| formula | space group | theory | computed E<sub>gap</sub> [eV] |
|---|---|---|---|
| K2Na4Sr12O15 | P-3m1 | HSE06 | 2.48 |